## amorphous InGaZnO4 of low density (5.24 g/cm³), Zn atom (neighbours O at 1.89, 1.92, 2.00 and 2.01 Å; nearest metal Ga at 2.73 Å; 2.33 Å from the defect) at interstitial H (charge 0; as H on metal; nearest metals Zn at 1.7 Å, Zn at 2.3 Å, Zn at 2.9 Å, Ga at 3.1 Å and In at 3.4 Å)
LAK on r2SCAN geometries results
remark: a learned potential made the glass; this form is never the stable one in HSE06
s-channel spin population in the atom's projector augmented-wave sphere: -0.003 electrons
p contribution to the atom's net spin in its projector augmented-wave (PAW) sphere: -0.003 electrons
d-orbital spin population in the atom's PAW sphere: 0.005 electrons